{"compound": "TiRh8", "space_group": "I4/mmm", "system": "(110) surface, 17.1 Å film", "method": "HSE06", "density of states within about 0.2 eV of the Fermi level [states/eV per atom]": 0.795}
{"compound": "Mo3Nb", "space_group": "R-3m", "system": "(0001) surface plane, 4.6 Å thick film", "method": "PBEsol", "density of states within about 0.2 eV of the Fermi level [states/eV per atom]": 1.228}
{"compound": "Cu2Ag7", "space_group": "P-1", "system": "(100) surface plane, 9.3 Å thick film", "method": "PBEsol", "density of states within about 0.2 eV of the Fermi level [states/eV per atom]": 0.280}
{"compound": "MgZrSb", "space_group": "I4/mmm", "system": "(001) surface, 14.7 Å film", "method": "HSE12s+SOC", "density of states within about 0.2 eV of the Fermi level [states/eV per atom]": 0.471}
{"compound": "Pd7SnGe2", "space_group": "I4/mmm", "system": "(100) surface, 8.0 Å film", "method": "HSE06", "density of states within about 0.2 eV of the Fermi level [states/eV per atom]": 0.362}
{"compound": "TiWN2", "space_group": "P3m1", "system": "(11-20) surface, 4.6 Å film", "method": "optB88-vdW", "density of states within about 0.2 eV of the Fermi level [states/eV per atom]": 0.424}
{"compound": "Al4NiSc2Si2", "space_group": "I4/mmm", "system": "(101) surface plane, 7.8 Å thick film", "method": "r2SCAN", "density of states within about 0.2 eV of the Fermi level [states/eV per atom]": 0.485}
{"compound": "chromium aluminum carbide", "space_group": "R-3m", "system": "(11-20) surface plane, 5.6 Å thick film", "method": "HSE12s", "density of states within about 0.2 eV of the Fermi level [states/eV per atom]": 0.291, "spin polarisation near the Fermi level [%]": 6.42, "largest spin moment on one atom [μB]": 3.060}
{"compound": "Ti4FePd3", "space_group": "P4/mmm", "method": "r2SCAN", "density of states within about 0.2 eV of the Fermi level [states/eV per atom]": 0.943}
{"compound": "CuZr6As2", "space_group": "P-62m", "method": "r2SCAN", "density of states within about 0.2 eV of the Fermi level [states/eV per atom]": 0.826}
{"compound": "Ni2Sc3Mg2", "space_group": "Cmmm", "system": "(110) surface plane, 7.2 Å thick film", "method": "HSE06", "density of states within about 0.2 eV of the Fermi level [states/eV per atom]": 0.705, "spin polarisation near the Fermi level [%]": 2.73, "largest spin moment on one atom [μB]": 0.497}
{"compound": "Al3Ga2Mg2", "space_group": "C2/m", "system": "(010) surface plane, 10.1 Å thick film", "method": "HSE06", "remark": "doubtful", "density of states within about 0.2 eV of the Fermi level [states/eV per atom]": 0.331}
{"compound": "AuAgCuIn3", "space_group": "C2/m", "system": "(110) surface, 4.7 Å film", "method": "vdW-DF-cx", "remark": "doubtful", "density of states within about 0.2 eV of the Fermi level [states/eV per atom]": 0.401}
{"compound": "TaZr3C2N2", "space_group": "R-3m", "system": "(11-20) surface plane, 8.0 Å thick film", "method": "HSE06", "density of states within about 0.2 eV of the Fermi level [states/eV per atom]": 0.298}
{"compound": "InRh2Ba", "system": "slab cut parallel to the (10-10) plane, ≈12-Å-thick layer with the outermost Rh substituted by Co, indices in the ordered crystal's lattice basis", "method": "LDA", "density of states within about 0.2 eV of the Fermi level [states/eV per atom]": 1.226, "spin polarisation near the Fermi level [%]": -34.88, "largest spin moment on one atom [μB]": 1.184}
{"compound": "L12 Pt3Zr", "space_group": "Pm-3m", "method": "HSE12", "density of states within about 0.2 eV of the Fermi level [states/eV per atom]": 0.067}
{"compound": "AlIn5", "space_group": "Cmmm", "method": "BEEF-vdW", "remark": "doubtful", "density of states within about 0.2 eV of the Fermi level [states/eV per atom]": 0.376}
{"compound": "Ir5W4Mg", "space_group": "P4/mmm", "system": "(110) surface plane, 3.9 Å thick film", "method": "rev-vdW-DF2", "density of states within about 0.2 eV of the Fermi level [states/eV per atom]": 0.918}
{"compound": "LaAg2Al2", "space_group": "P4/nmm", "system": "(100) surface, 8.8 Å film", "method": "r2SCAN+D3(BJ)-ATM", "density of states within about 0.2 eV of the Fermi level [states/eV per atom]": 0.545}
{"compound": "SrPd2GaSn", "space_group": "P4/nmm", "system": "(100) surface, 9.2 Å film", "method": "PBEsol", "density of states within about 0.2 eV of the Fermi level [states/eV per atom]": 0.591}
{"compound": "PdCaAs2", "space_group": "Cmcm", "system": "(001) surface plane, 9.3 Å thick film", "method": "MS-B86bl", "density of states within about 0.2 eV of the Fermi level [states/eV per atom]": 0.527}
{"compound": "Ga2Ti6As", "space_group": "P-62m", "system": "(10-10) surface plane, 12.1 Å thick film", "method": "PBEsol", "density of states within about 0.2 eV of the Fermi level [states/eV per atom]": 1.136}
{"compound": "Fe4Ni", "space_group": "R-3m", "system": "(10-11) surface, 4.2 Å film", "method": "PBEsol", "density of states within about 0.2 eV of the Fermi level [states/eV per atom]": 1.179, "spin polarisation near the Fermi level [%]": -50.06, "largest spin moment on one atom [μB]": 2.747}
{"compound": "rutile iridium oxide", "system": "(101) surface plane, 5.2 Å thick film", "method": "r2SCAN", "density of states within about 0.2 eV of the Fermi level [states/eV per atom]": 0.542}